DFT-HSE06 run on monoclinic zirconium(IV) oxide, Ca-for-Zr substitution next to a Cl-for-O substitution, lowest-energy configuration for each charge state (remark: the supercell may bias an open shell's anisotropy; unreliable, as a carrier is only weakly bound; not checked against measurements) finished: lowest of the three principal elastic dipole components, charge -2, Fermi level pinned to the VBM (positive = lattice dilation) = 5.8 eV, intermediate principal value of the force dipole tensor (elastic dipole, positive for dilation of the crystal) in the -2 charge state, EF at the valence band top = 21.0 eV, elastic dipole tensor, max. principal value (q = -2, EF at VBM, > 0 for expansion) = 31.3 eV
DD-r²SCAN run on w-aluminium nitride, C-for-N substitution next to a Zr-for-Al substitution, lowest-energy configuration for each charge state (remark: not checked against measurements) finished: lowest principal elastic dipole moment at charge 0 (positive sign: defect expands the lattice) = 9.7 eV, middle principal value of the elastic dipole tensor Pij at q = 0 (positive = expands the crystal) = 20.0 eV, highest principal component of the elastic dipole tensor, P_max (charge state 0, positive for expansion of the host) = 20.0 eV
DFT-r2SCAN run on HfSiO4 (I41/amd), Al on Si's site next to Si on Hf's site, in its lowest form at each charge (remark: the pair may not be bound; not checked against measurements) finished: lowest of the three principal elastic dipole components, charge -3, Fermi level pinned to the VBM (positive = lattice dilation) = 20.1 eV, intermediate principal value of the force dipole tensor (elastic dipole, positive for dilation of the crystal) in the -3 charge state, EF at the valence band top = 24.1 eV, elastic dipole tensor, max. principal value (q = -3, EF at VBM, > 0 for expansion) = 34.2 eV
DFT-r2SCAN run on theta-Al2O3 (C2/m), Mg on Al's site next to Si on Al's site, in its lowest form at each charge (remark: the pair may not be bound; not checked against measurements) finished: lowest of the three principal elastic dipole components, charge -2, Fermi level pinned to the VBM (positive = lattice dilation) = 4.2 eV, intermediate principal value of the force dipole tensor (elastic dipole, positive for dilation of the crystal) in the -2 charge state, EF at the valence band top = 13.0 eV, elastic dipole tensor, max. principal value (q = -2, EF at VBM, > 0 for expansion) = 21.2 eV